First-principles data

[TASK] PbHfO3 (P21/m), (010) surface, 6.9 Å film: ionization energy = 5.58 eV
[r2SCAN] Mg3Ir2Ag (#123): formation energy per atom = -0.31 eV atom⁻¹
[r2SCAN] TiMoCo6 (#25), neutral Co-on-Ti antisite defect, cell size N_atoms = 32 (remark: doubtful): near-Fermi-level density of states (DOS, window half-width ≈ 0.4 eV) = 0.866 states/eV per atom, spin polarization near EF = -41.11 %, total magnetic moment per cell = 32.5 Bohr magnetons, largest atomic spin magnetic moment = 2.069 Bohr magnetons
[PBEsol] beta-iron monoboride(001), 4.0 Å thick film: nearest-neighbor distance averaged over all atoms = 1.867 angstrom, slab thickness d between the centres of the outermost atoms = 2.860 angstrom, shortest nearest-neighbor distance = 1.678 angstrom